{"compound": "aqueous cleavage of the Si-O bond of Si(OH)3-OH by water (helped by acetic acid)", "system": "3 further explicit waters, etchant at 1 mol/L, associative path", "method": "ωB97M-V/SMD//B3LYP-D4", "remark": "this method missed its lab check", "Gibbs free energy barrier at 25 °C (largest rise from the reactants or any preceding minimum) [kJ mol⁻¹]": 72.9, "log10 of the Eyring rate constant per bond (s⁻¹) at 25 °C and 1 M etchant": 0.0, "log10 of the dilute-limit bimolecular TST rate constant per bond in M⁻¹ s⁻¹ at 25 °C": 0.0}
{"compound": "H-Si(100) surface (2×1, 1 H on each dimer atom)", "system": "etch step (*Si)2(*SiH)SiH + F2(g) → (*Si)(*SiH)SiHF + *SiF (F2 breaking the Si-Si back bond; doped with P; P in place of a subsurface Si, two bonds from the site), 1.18 nm² cell", "method": "HSE06-D3(BJ)//r2SCAN+rVV10", "remark": "not checked against measurements; a state is metallic, and so sensitive to the k-mesh; its electronic state is in doubt", "E(product) − E(separated reactants) at the best site found [eV]": -6.67}